First-principles data

Q: What does LDA on r2SCAN+rVV10 geometries give for a T-phase (P42/nmc) HfO₂ (101) film with 5 layers of metal ions and vacuum on both sides (Miller indices referred to a 3.6 × 3.6 × 5.2 Å cell, 1 HF adsorbed per 45 Å² surface cell on each side) (remark: not checked against measurements; the bare film is only metastable)?
A: The adsorption energy per HF relative to the bare film (negative if favorable) is -2.610 eV.

Q: What does rev-vdW-DF2 with HSE06 band edges give for ruthenium replacing magnesium in MgZn₇Se₈ in F4̄3m (ordered alloy, chemical potentials referenced to the elemental phases) (remark: not checked against measurements)?
A: The midgap formation energy is 4.51 eV and the stable charge state q at midgap EF is 1 e.

Q: What does rev-vdW-DF2 give for the surface reaction SiH₃CH₃* → SiH₂CH₃* + H* over MnP-structured RhSi(011), Si-terminated, axes b < a < c, with a preadsorbed F density of 10.1 per nm² (slab cell with a surface area of 1.58 nm²) (remark: the layer has a lower arrangement that the search missed; the surface itself rearranges; counts from the reactant's rearranged layer; may include a further rebuilding of the surface; the barrier may be too low, as DFT didn't follow the whole path)?
A: The d(Si–H) at the transition state for the bond being cleaved is 1.83 Å, the magnitude of the imaginary vibrational wavenumber at the saddle point, slab kept rigid is 38 1/cm, the Bader charge on the adsorbate in the transition state (net) is 0.28 e and the zero-point energy correction to the forward activation energy is -0.03 eV.

Q: What does HISS give for the complex formed by a substitutional gold impurity and a substitutional tin impurity in diamond cubic silicon in Fd3̄m (M_tot = 1 μ_B at q = 0, M_tot = 0 μ_B at q = -1) (remark: such values missed their lab check)?
A: The vertical emission energy for radiative electron capture at charge state 0 is 0.34 eV, the vertical excitation energy from the defect level to the CBM, initial charge state -1 is 0.65 eV, the vertical optical emission energy, defect to valence band, charge -1 before capture is 0.77 eV and the vertical photoionization energy for hole emission from charge state 0 is 1.08 eV.

Q: What does LAK on r2SCAN geometries give for a Ga atom (bonded to 4 O at 1.83 to 1.94 Å) in amorphous In-Ga-Zn oxide (In:Ga:Zn = 1:3:2) (defect-free, quenched sample 6) (remark: such values missed their lab check; a learned potential made the glass)?
A: The C_Q(⁷¹Ga) is 21.6 MHz.

Task: estimate the PBEsol on rescaled r2SCAN geometries result for a freestanding 0.47 nm thick membrane with (110) surface orientation, made of tantalum carbide in Fm3̄m (3-atomic-layer-thick film).
Answer: DOS at EF 0.512 states/(eV atom)

Task: estimate the r2SCAN result for an O atom (bonded to 4 Zn; to 1 Ga and 3 Zn without the defect; 3.96 Å from the defect) at interstitial H (charge -1; as a hydroxyl; nearest metals Ga at 2.3 Å, Ga at 2.5 Å, Ga at 2.5 Å, Zn at 3.0 Å and Zn at 3.5 Å) in non-crystalline Ga-Zn oxide of metal composition Ga:Zn = 1:2 (remark: not checked against measurements; a learned potential made the glass; metals trap two of the electrons, and in HSE06 such forms are almost never as stable as charge +1; without the cell's charged background, about 0.2 eV higher per unit of positive charge; with the core hole its sign may differ).
Answer: initial-state O 1s binding energy relative to the average for oxygen in the defect-free film 0.03 eV and ΔEB(O 1s, initial state) with respect to the same site in the defect-free cell 0.05 eV

Q: What does r2SCAN on r2SCAN+rVV10 geometries give for a surface Mo atom (bonded to H and 10 Mo; level with the adsorbate-free surface's top heavy atom; one of 2 alike) beside reacted NiCp2 (split into C10H9Ni (on Mo) and H (on Mo)) on bare (110)-oriented molybdenum surface (coverage 0.89 × 10¹⁴ cm⁻²) (remark: other products may be lower)?
A: The ground-state QTAIM charge of Mo is 0.11 e, the q_Bader(Mo) with the core hole (hole charge included) is -0.34 e and the range of initial-state Mo 3d5/2 core-level shifts among like atoms (max − min) is 0.09 eV.